Calculated properties

Pd2Ni3GeSi3 [Amm2] was studied in optB88-vdW, where its density of states within about 0.4 eV of the Fermi level equals 0.355 states/eV per atom. orthorhombic BaBi2O6 [Fddd] was studied in HSE06, where its calculated band gap equals 2.6 eV. When BaBi2O6 (P-31m) is measured, the optical gap is 2.6 eV (diffuse reflectance). orthorhombic PdNiTe(010) surface [Pnma] (9.4 Å film) was studied in LDA, where its work function equals 4.7 eV. Y2Rh5As2 [P4/mmm] was studied in N12, where its density of states within about 0.4 eV of the Fermi level equals 0.575 states/eV per atom. Within OFR2, a neutral vacant lutetium site (Vac_{Lu}) (11-fold site) in monoclinic Lu4B3C4 [P2/m] (44-atom cell, from the pure elements) (remark: doubtful: it includes the strain energy of another functional's geometry) is found to have a defect formation energy of 6.1 eV. Within HSE12, rhombohedral BaCu2Al(10-10) surface [R-3m] (12.3 Å film) is found to have a calculated band gap of 0.0 eV. Within PBEsol, monoclinic Mg2ZnCdS4 [Cm] is found to have a mean distance from Zn to its 4 nearest neighbours of 2.353 Å and a mean distance from Cd to its 4 nearest neighbours of 2.508 Å. The (11-20) surface of BaLa2Pt [R-3m] (10.6 Å film) was studied in HISS, where its calculated band gap equals 0.0 eV. Within rev-vdW-DF2, ZrRuRhGa [F-43m] (remark: doubtful: it includes the strain energy of another functional's geometry) is found to have an energy of formation of -0.8 eV per atom. tetragonal CoNi3Cu2Al6 [P4mm] was studied in HLE17, where its density of states within about 0.4 eV of the Fermi level equals 0.283 states/eV per atom, its spin polarisation near the Fermi level equals 1.35 % and its largest spin moment on one atom equals 0.747 μB. The (100) surface of CdHg2ZnS4 [I-42m] (11.5 Å film) was studied in HISS+SOC, where its electron affinity equals 5.2 eV. Within HSE06, the (010) surface of Bi2AsS2 [C2/m] (4.0 Å film) is found to have an ionization potential of 5.3 eV. Within r2SCANh, barium replacing strontium (Ba_{Sr}) in rhombohedral Sr2AsI [R-3m] (1 in 14) is found to have a calculated widest gap near the Fermi level of 2.292 eV and a calculated gap between filled and empty levels of 2.292 eV. Within LAK, anatase TiO2(110) surface [I4_1/amd] (5.3 Å film) is found to have an ionization potential of 7.6 eV. Experimentally, TiO2 (anatase, I41/amd) has an ionisation energy of 7.3 eV (valence band maximum relative to vacuum). monoclinic WP2(100) surface [C2/m] (11.1 Å film) was studied in r2SCAN, where its mean distance to the nearest neighbour equals 2.411 Å, its distance between the film's outermost nuclei equals 9.473 Å and its shortest distance between two atoms equals 2.242 Å. Within r2SCAN, a neutral vacant palladium site (Vac_{Pd}) (site 3 of 3) in monoclinic Pd3NiSi4 [Pm] (32-atom cell) is found to have a density of states within about 0.4 eV of the Fermi level of 0.274 states/eV per atom. Within HSE06, tin replacing aluminum (Sn_{Al}) in rhombohedral Mg2AlBiO6 [R3] (1 in 4) is found to have a calculated widest gap near the Fermi level of 2.501 eV and a calculated gap between filled and empty levels of 0.000 eV. Within vdW-DF2, gallium replacing titanium (Ga_{Ti}) (site 1 of 3) in monoclinic Li4Ti5O12 [C2/c] (1 in 10) is found to have a net spin moment of the cell of 1.004 μB and a largest spin moment on one atom of 0.534 μB. A neutral vacant selenium site (Vac_{Se}) (site 2 of 7) in monoclinic In7GaSe7S [Pm] (32-atom cell, from the pure elements) was studied in r2SCAN+D3(BJ), where its defect formation energy equals 2.7 eV. Within PBEsol, a (100) film of TiPdNiAu (about 8 Å thick, with Ag for the outermost Au) is found to have a work function of 4.4 eV. A thin (010)-oriented layer of AgAuCuSn (about 9 Å thick (on the ordered crystal's own axes), with Pd for the outermost Ag) was studied in HSE06, where its work function equals 4.7 eV. Within r2SCAN, silicon replacing phosphorus (Si_{P}) in orthorhombic ZrP2O7 [Pnnm] (1 in 8) is found to have a net spin moment of the cell of 1 μB and a largest spin moment on one atom of 0.282 μB. hexagonal Rh3Cu(11-20) surface [P-6m2] (5.3 Å film) was studied in HSE06 (remark: doubtful: it includes the strain energy of another functional's geometry), where its surface energy equals 2.3 J/m². Within v2-sregTM, scheelite-type BaMoO4(001) surface (12.6 Å film) is found to have an electron affinity of 2.8 eV.